Calculated properties

Compound & Case & Theory & Remark & Defect charge transition energy (+4/+3) above the valence band edge of orthorhombic Hf0.5Zr0.5O2 [eV] & Defect charge transition energy (+3/+2) above the valence band edge of orthorhombic Hf0.5Zr0.5O2 [eV] \\
\hline
O vacancy decorated with 2 H atoms in the interfacial region of orthorhombic Hf0.5Zr0.5O2(100) on amorphous SiO2 & 5.9 Å into the orthorhombic Hf0.5Zr0.5O2 from interface 1 & HISS & one site in one model; a metastable level in HSE06; the passivant doesn't stay bonded at the defect; the same calculation in HSE06 missed its lab check & 4.17 & 1.90 \\